Simulation summary

At the PBEsol level, Ti2HfRh3 (space group P4/mmm) shows a bulk modulus K of 203 GPa.
According to GFN1-xTB (tight binding), Ga3AlP3N (space group Amm2) has a bulk modulus K of 71 GPa.
According to MACE-MPA-0 (machine-learned potential), Sr4PbSe5 (space group I4/m) has a bulk modulus K of 44 GPa.
According to HISS, NaIrTe2 (space group P-3m1) has a bulk modulus K of 54 GPa.